RPA@r2SCAN predicts that orthorhombic Pt2 Ta1 (Immm, no. 71) has an enthalpy of formation of -0.80 eV per atom.